| compound | symmetry | case | method | remark | result |
|---|---|---|---|---|---|
| O2 on Se's site in free-standing monolayer InSe | - | - | r²SCAN+rVV10 | such values missed their lab check | trap level E_t − E_v (+/2+) -0.93 eV; trap depth E_c − E_t (+/2+) 3.00 eV; charge-state transition energy E(+2/+1) on the absolute vacuum scale -7.20 eV; trap level E_t − E_v (0/+) -0.23 eV; trap depth E_c − E_t (0/+) 2.30 eV; charge-state transition energy E(+1/0) on the absolute vacuum scale -6.50 eV |
| amorphous In-Ga-Zn-O (In:Ga:Zn = 4:2:3) | - | O atom (neighbours Ga at 1.81 Å (which has 4 O), Zn at 1.90 Å (4 O), Zn at 1.91 Å (4 O); 3.33 Å from the defect) at an O vacancy holding one H (charge +1; as H on metal; the missing O was bonded to 3 In and 1 Zn; nearest metals In at 1.9 Å, Zn at 2.0 Å, In at 2.5 Å, In at 3.1 Å and Zn at 3.5 Å) | LAK ΔSCF on r²SCAN geometries | not checked against measurements; a learned potential made the glass; without the cell's charged background, about 0.2 eV higher per unit of positive charge | O 1s core-level binding energy shift relative to the O average in the defect-free film -0.06 eV |
| the gas-phase dissociation AlOCl2⁻ → AlOCl + Cl⁻ | - | - | ωB97M-V//ωB97X-D3(BJ) | not checked against measurements | fragmentation energy at 0 K 3.28 eV |
| H* on clean TaC(100) | - | areal density of adsorbates: 0.78 nm⁻² | r²SCAN+rVV10 | this method missed its lab check | E_ad (negative values indicate attraction to the surface) -2.48 eV; adsorption energy E_ads, with ½ E(H2) as the adsorbate reference -0.14 eV |
| pre-reactive complex of WO2Cl2 and NH3 in their gas-phase addition to form WO(NH2)(OH)Cl2 | - | total electron spin 0 | PBE0-D3(BJ)//ωB97X-D3(BJ) | not checked against measurements | H − H(separated reactants) at 298 K -81.6 kJ mol⁻¹ |
| o-phase Hf0.5Zr0.5O2(100) on an amorphous SiO2 layer | - | Zr atom (bonded to 6 O at 2.05 to 2.46 Å; 2.1 Å from the defect's centre; 3.6 Å into the orthorhombic Hf0.5Zr0.5O2 from the interface) at an O vacancy (charge -2; 1.8 Å into the orthorhombic Hf0.5Zr0.5O2 from the interface) in a stack | r²SCAN ΔSCF on HSE06 geometries | atoms' shifts narrowly missed their lab check; one small model of the interface; the alloy is an ordered stand-in | core-level Zr 3d binding-energy shift (relative to the mean line inside the orthorhombic Hf0.5Zr0.5O2 without the defect) -2.47 eV |
| rutile polymorph of TiO2 | - | (100) film at -2% biaxial strain, space group Pnnm | HSE06 on r²SCAN+rVV10 geometries | not checked against measurements | calculated band-gap energy 3.53 eV |
| single B adatom on a MoS2 monolayer | - | - | r²SCAN+rVV10 | this method missed its lab check on barriers; the adatom is metastable, as it's lower once it enters or rearranges the surface; it may sink or react before it hops | lowest hopping diffusion barrier 0.437 eV |
| polar o-Hf0.5Zr0.5O2 with 3.12% of the cations replaced by Ba and 1.56% of the O sites left vacant as compensation | - | (001) film, -3% biaxial strain, one Zr16Hf15BaO63 SQS | DFT (r2SCAN) | not checked against measurements | mean static dielectric constant at fixed strain 21.8; through-thickness static dielectric constant at fixed strain 24.8; mean high-frequency relative permittivity 4.88; ε_a at fixed strain (static, long axis) 19.0; low-frequency dielectric constant along [010], clamped cell 21.7; κ along the polar axis c (static, fixed strain) 24.8 |
| monoclinic HfO2 | P21/c | Re on Hf's site, net spin 0 μB at charge -3 and 1 μB at charge -4, in a metastable form at charge -3 | DD-r²SCAN | one charge is never the lowest (negative U); a lower electronic state was found; the host also self-traps holes; such values missed their lab check | vertical PL energy, valence band hole captured by the defect at q = -4 3.67 eV; vertical optical transition energy for hole ionization at q = -3 5.77 eV |
| F2 adsorbate on a fluorinated wurtzite-type ZnO(10-10) slab, 11.9 F atoms/nm² | - | non-dissociative adsorption, θ = 0.75 nm⁻² | r²SCAN+rVV10 | the surface is metastable, as it has a lower form; at best metastable, as a reacted form is lower in r2SCAN+rVV10 | adsorption-induced deformation energy of the surface 0.02 eV; ΔE_def of the adsorbate 0.00 eV; interaction term of the adsorption energy, with adsorbate and surface in their deformed geometries -0.31 eV; nonlocal correlation contribution to the adsorption energy (dispersion) -0.13 eV; ZPE change on adsorption 0.02 eV; highest harmonic wavenumber of the adsorbate 953 cm^-1 |
| ionization of [RuF(H2O)5]²⁺ in water to H⁺ and the conjugate base [RuF(OH)(H2O)4]⁺ | - | - | ωB97M-V/SMD//B3LYP-D4 with no outer waters and a literature proton hydration energy | this method missed its lab check; the method's mean absolute error on like measurements is 4.1 log units | dissociation constant (pKa, 25 °C) -3.0; ΔG° of reaction at 25 °C -17.3 kJ mol⁻¹ |
| surface reaction Mo(NH)Cl(ads) → Mo(HCl)N(ads) on Mo/N-terminated β-Mo2N(001) | - | - | harmonic transition-state theory on rev-vdW-DF2 | this method missed its lab check on barriers; a lower path, on which other bonds change too, may exist; a much lower path may exist | log10 of the rate constant of the forward reaction in s⁻¹ at 200 °C -18.4; log10 of the rate constant of the forward reaction in s⁻¹ at 300 °C -12.7; log10 of the rate constant of the forward reaction in s⁻¹ at 400 °C -8.7; base-10 logarithm of the reverse reaction rate constant in s⁻¹ at 300 °C 6.6 |
| gas-phase reaction e + SeCl(NCO) → NCO⁺ + SeCl + 2e | - | - | PBE0-D3(BJ)//ωB97X-D3(BJ) | not checked against measurements | 0 K thermochemical limit for the reaction 14.22 eV |
| free pair of neutral strontium and tungsten atoms | - | spin-polarized (unrestricted), lowest state found | scalar-relativistic MP2 | unlike r2SCAN's | net number of unpaired electrons at 1.5 Å 2; net number of unpaired electrons at 1.6 Å 2; net number of unpaired electrons at 1.8 Å 2; net number of unpaired electrons at 2 Å 2; net number of unpaired electrons at 2.4 Å 6 |
| the gas-phase dissociation RuF2(CO)2 → RuF2(CO) + CO | - | - | CCSD(T)//ωB97X-D3(BJ) | not checked against measurements; a ground state's spin is unsure | BDE at 0 K 1.31 eV |